Calculated properties

adsorbed Al(CH<sub>3</sub>)I on Al-terminated Al<sub>3</sub>Ti(110) by rev-vdW-DF2 (remark: this method missed its lab check) -> formation energy ΔE<sub>f</sub> with respect to solid aluminum and gaseous CH<sub>4</sub>, HI and H<sub>2</sub> -1.69 eV
substitutional nitrogen impurity (N_O) in an amorphous oxide of Ga and Zn in the atomic ratio 1:2, Fermi level at the conduction band edge, reference states ½N<sub>2</sub> and ½O<sub>2</sub>, oxygen site with original nearest neighbors Ga (1.82 Å) and Zn (1.92, 1.99 Å) by r2SCAN (remark: a learned potential made the glass; not checked against measurements, and a related check on crystals missed; one site in one model) -> E<sub>f</sub> (q = -1) 3.80 eV
N<sub>2</sub> interstitial in amorphous In-Zn oxide with a cation ratio of In:Zn = 5:1, at a site next to a void, relaxing in charge state 0 to molecular N<sub>2</sub> with one N not bonded to any metal and the other bonded to In at 2.56 Å, Fermi level at the CBM, relative to N<sub>2</sub> gas by r2SCAN (remark: a learned potential made the glass; not checked against measurements; without dispersion; one site in one model) -> E<sub>f</sub> (q = 0) 0.93 eV
interstitial oxygen in amorphous indium zinc oxide (In:Zn = 1:2), at a site where it rests at charge 0 as a peroxide ion, with O bonded to In at 2.23 Å, In at 2.32 Å, and O bonded to In at 2.19 Å, In at 2.29 Å, In at 2.41 Å, Fermi level at the conduction band minimum, against ½O2 by DD-PBE0 (remark: a learned potential made the glass; not checked against measurements, and a related check on crystals missed; a single hole may be bound too weakly; one site in one model) -> E<sub>f</sub> (q = -1) 0.17 eV
NH2 adsorbed on Ru(0001) precovered with 1.9 (Cp) per nm², 1.59 nm² cell by optB88-vdW//rev-vdW-DF2 (remark: the same calculation in rev-vdW-DF2 missed its lab check on clean surfaces) -> E<sub>form</sub> using NH<sub>3</sub> gas and H<sub>2</sub> gas as references -0.62 eV
Al(CH3CH(CH2)CH3) adsorbed on Al-terminated γ-TiAl(110) by r2SCAN+rVV10//rev-vdW-DF2 (remark: the same calculation in rev-vdW-DF2 missed its lab check; the slab's lower magnetic state isn't used) -> formation energy relative to Al(s), CH<sub>4</sub>(g) and H<sub>2</sub>(g) 1.74 eV
O vacancy near the amorphous HfO<sub>2</sub>/amorphous InGaZnO<sub>4</sub> interface, d = 0.9 Å from interface 2 into a-InGaZnO<sub>4</sub>, first shell 2 Ga / 1 Hf, E<sub>F</sub> = E<sub>V</sub> (a-InGaZnO<sub>4</sub>), μ ref. O<sub>2</sub> molecule by HISS (remark: one site in one model; not checked against measurements) -> E<sub>f</sub> (q = 0) 5.01 eV
CNH<sub>2</sub> on the Al/Ir-terminated (110) surface of IrAl by RPBE//rev-vdW-DF2 (remark: the same calculation in rev-vdW-DF2 missed its lab check) -> E<sub>f</sub> [CH<sub>4</sub>(g)/NH<sub>3</sub>(g)/H<sub>2</sub>(g) reference] 1.57 eV